{"formula": "HfNiRu₂Zr₂", "sg": "No. 107", "xc": "DFT-PBEsol", "K_0 [GPa]": 186}
{"formula": "MoSe₄Zr", "sg": "No. 12", "xc": "rVV10", "K_0 [GPa]": 36}
{"formula": "AlGaO₆Zn₃", "sg": "No. 160", "xc": "MACE-MPA-0 (machine-learned potential)", "K_0 [GPa]": 159}
{"formula": "CuAu4Sn", "sg": "C2/m", "xc": "DFT-PBEsol", "K_0 [GPa]": 132}